r²SCAN run on Zr7N9 (P-31m) finished: net magnetization = 0.00 μ_B/atom
GGA-PBEsol run on Zr5Cd4SnB8 (R3m) finished: net magnetization = 0.00 μ_B/atom
r²SCAN+rVV10 run on CsRbTaVN4 (I-4) finished: net magnetization = 0.00 μ_B/atom
r²SCAN run on Ba2Ir3O10 (C2/m) finished: net magnetization = 0.00 μ_B/atom
r²SCAN+rVV10 run on PbSb2(AsPO7)2(PO4)2 (R-3) finished: net magnetization = 0.00 μ_B/atom
r²SCAN run on Hf6Ga2Pb3C3 (R-3m) finished: net magnetization = 0.00 μ_B/atom
r²SCAN+rVV10 run on Ca16Si3Sb2Te7 (P1) finished: net magnetization = 0.00 μ_B/atom
r²SCAN+rVV10 run on KBaSr8Cu9P9 (R3m) finished: net magnetization = 0.00 μ_B/atom
r²SCAN run on Ba4CaO4 (I4/m) (remark: the magnetic order is undecided) finished: net magnetization = 0.09 μ_B/atom
r²SCAN run on K6Li4Ba5Mg5H30 (R3m) finished: net magnetization = 0.00 μ_B/atom
r²SCAN+U run on Ca10CoCr9O38(O2) (C2) (remark: the magnetic order is undecided) finished: net magnetization = 0.08 μ_B/atom
r²SCAN+rVV10 run on In2ThBr6 (C2/c) finished: net magnetization = 0.00 μ_B/atom
r²SCAN run on HfSn2O4 (P4_2/mbc) finished: net magnetization = 0.00 μ_B/atom
r²SCAN+rVV10 run on Ag2In2SeS3 (C2) finished: net magnetization = 0.00 μ_B/atom
r²SCAN+rVV10 run on Li4Pd2SnGe (R3m) finished: net magnetization = 0.00 μ_B/atom
r²SCAN+D4 run on yttrium oxytelluride (I4/mmm) finished: net magnetization = 0.00 μ_B/atom